First-principles data

Crystal  Symmetry  System  Method  Remark  Result  measured
monoclinic ZnAu2F8  P21/c  -  r²SCAN  -  unit-cell edge length a 5.517 Å; b lattice parameter 5.508 Å; unit cell dimension c 10.77 Å  -
PdSeO3  -  P substituting for O (3-fold site) in a sheet, 1 in 18  MS1  -  net spin magnetic moment per cell 1 μB; maximum site-projected spin moment 0.347 μB  -
Sn5Ge7  Cm  In substituting for Sn (site 2 of 5), 1 in 10  HISS  -  N(E) within ~0.4 eV of EF 0.127 states/eV per atom  -
cubic ScIrNiIn  F-43m  neutral Ni on the Sc site, supercell of 32 atoms  optB88-vdW  -  N(E) within ~0.4 eV of EF 0.618 states/eV per atom  -
rhombohedral RhPt4(10-11) surface  R-3m  7.1 Å slab  SOGGA  -  calculated band gap Eg 0.00 eV  -
orthorhombic TiV2Ir  Ama2  -  r²SCAN+SOC  doubtful: it includes the strain energy of another functional's geometry  ΔHf -0.58 eV/atom  -
orthorhombic Sr2HgAsSb(100) surface  Cmc21  6.9 Å slab  r²SCAN  -  electron affinity χ 2.83 eV  -
InAl3P3As  Pmm2  neutral As interstitial, 32-atom cell  HSE06  -  calculated max. energy gap near EF 0.763 eV; calculated occupied-unoccupied gap 0.000 eV  -
YGa2Sb  P4/mmm  Al substituting for Sb, 1 in 8  r²SCAN  -  substitutional energy 0.10 eV  -
ferroelectric orthorhombic hafnia  -  Pb incorporated on the Hf sublattice, with 12.5% lead  r²SCAN  -  unit-cell edge length a 5.283 Å; b lattice parameter 5.054 Å; unit cell dimension c 5.093 Å; mean dopant-site bond length (CN = 7) 2.225 Å; change in cell volume per atom 1.834 %  -
orthorhombic Nb2Ru2CN  Imma  -  GAM  doubtful  mixing enthalpy with respect to P4/nmm NbRuN and P4/nmm NbRuC 4.366 meV/atom  -
magnesium metasilicate post-perovskite  -  Sn incorporated on the Mg sublattice, 1 of 6 replaced  PBEsol+U  -  calculated max. energy gap near EF 2.328 eV; calculated occupied-unoccupied gap 2.328 eV  undoped MgSiO3 (enstatite, Pbca): band gap 8.8 eV (300 K, normal-incidence specular reflectance)
Pb7F12Br2  P-6  Sn substituting for Pb (4-fold site), 1 in 14  HSE06  -  substitutional energy 0.32 eV  -
cubic BaFeO3  Pm-3m  In substituting for Fe, 1 in 8  HSE06  -  N(E) within ~0.4 eV of EF 0.076 states/eV per atom; spin polarization near the Fermi level 94.09 %; net spin magnetic moment per cell 27 μB; maximum site-projected spin moment 3.684 μB  -
monoclinic Sr4P2ClBr  P2/m  K incorporated on the Sr sublattice (next to 1 Br, 2 Cl and 3 P), 1 of 16 replaced  PBEsol  -  calculated max. energy gap near EF 1.169 eV; calculated occupied-unoccupied gap 0.000 eV  -
rhombohedral Y6ScAlN8  R-3m  neutral Sc on the Y site (site 3 of 3), 48-atom supercell, elemental reference states  r²SCAN+rVV10  doubtful: it includes the strain energy of another functional's geometry  formation enthalpy -0.34 eV  -
ZrSnS2Se2  C2/m  -  rVV10  -  N(E) within ~0.4 eV of EF 0.311 states/eV per atom  -
tetragonal Zr2Pd9Zn  P4/mmm  Li incorporated on the Pd sublattice (site 4 of 4), 1 of 36 replaced  r²SCAN  -  substitutional energy -0.01 eV  -
monoclinic BeHg2Te3  Cm  Cd incorporated on the Hg sublattice, 1 of 12 replaced  HSE06  -  calculated max. energy gap near EF 1.224 eV; calculated occupied-unoccupied gap 1.224 eV  -
stannite Cu2HgGeS4(100) surface  -  5.5 Å slab  HSE06  -  calculated smallest valence-to-conduction band gap at the same k-point 1.717 eV  bulk Cu2HgGeS4 (high-temperature orthorhombic, Pmn21): band gap 1.6 eV
tetragonal GdCuOSe  P4/nmm  -  HSE06  doubtful: it includes the strain energy of another functional's geometry  ΔHf -2.11 eV/atom  -
triclinic AlGa3P4S12Se4  P1  -  r²SCAN  -  atomic volume 23.8 A^3/atom  -
monoclinic silicon dioxide  P21  -  HSE06  -  calculated max. energy gap near EF 7.402 eV; calculated occupied-unoccupied gap 7.402 eV  SiO2 (phase not stated): band gap 8.8 eV (approximate value)
Sc6MnAs2  -  slab cut parallel to the (10-10) plane, ~12 Å thick, indexed on the ordered crystal's axes, outermost Sc replaced by La  PBEsol  -  average nearest-neighbor distance 2.695 Å; thickness t measured between outermost atomic centres 11.96 Å; distance from a substituted site to the nearest host atom in the film 2.901 Å  -